Computed values

crystal & symmetry & functional & remark & result \\
\hline
VMoO5 & P4/n & r2SCAN+U+rVV10 & - & stiffness matrix element C11 137 GPa; stiffness matrix element C12 -12.2 GPa; stiffness matrix element C13 23.7 GPa; stiffness matrix element C33 36.4 GPa; stiffness matrix element C44 37.8 GPa; stiffness matrix element C66 44.7 GPa \\
La3Rh2PtSn3 & P-62m, #189 & DFT-r2SCAN & - & mean Bader effective charge QB of La 1.42 e; mean Bader effective charge QB of Rh -1.27 e; mean Bader effective charge QB of Pt -1.43 e; mean Bader effective charge QB of Sn -0.10 e \\
Rb2Dy4Cu4S9 & C2/m & r2SCAN shifted to the HSE06 gap & 4f levels left out & calculated absorption onset energy minus bandgap 1.07 eV; energy at which direct absorption first reaches 10 per micrometre 3.35 eV; direct-transition absorption coefficient α(589 nm) 0.30 per μm; theoretical maximum power conversion efficiency of a 0.5 μm thick solar cell from direct absorption 8.5 % \\
Sr3PtI3 & P2_1/m, #11 & r2SCAN+rVV10 & - & volume 38.3 Å³/atom \\
Rb3NiO2 & P4_12_12, #92 & DFT-r2SCAN & - & avg. spin mag. moment per Ni (own + induced) 1 μ_B \\
ZrTi4Te8 & R-3m, #166 & r2SCAN+rVV10 & - & mean Bader effective charge QB of Zr 1.70 e; mean Bader effective charge QB of Ti 1.43 e; mean Bader effective charge QB of Te -0.93 e \\
Y2Mg3Zn3 & R3m, #160 & DFT-r2SCAN & - & density of states at the Fermi energy 0.35 per eV per atom \\
C10H8N4O2 & P-1, #2 & r2SCAN+rVV10 & - & calculated smallest direct band-gap energy Eg,dir 2.15 eV \\